DFT results

According to HSE06 on r²SCAN geometries, an In atom (bonded to 6 O; 3.64 Å from the defect) at an O vacancy (charge 0; the missing O was bonded to 3 In and 1 Ga; nearest metals In at 2.0 Å, Ga at 2.0 Å, In at 2.2 Å, In at 2.5 Å and Zn at 3.5 Å) in amorphous InGaZnO4 of low density (4.75 g/cm³) (remark: such values missed their lab check, which had only other elements; a learned potential made the glass) has a quadrupole coupling C_Q of ¹¹⁵In of 268 MHz.